DFT results

Calculations on tetrakis(ethylmethylamido)hafnium adsorbed on HfO₂(1̄11) (monoclinic, hydroxylated, terminal OH 2.3/nm², bridging OH 2.3/nm²) (1.31 nm² cell) with ωB97M-V//r2SCAN+rVV10 (remark: not checked against measurements) yield an adsorption energy of the intact molecule, negative when bound of -2.77 eV.